DFT results

Q: What does DFT-PBEsol give for a neutral Mo antisite on the Ga site in tetragonal MoNi9Ga2 (P4/mmm) (48-atom cell, chemical potentials of the pure elements)?
A: The defect formation energy is 1.46 eV.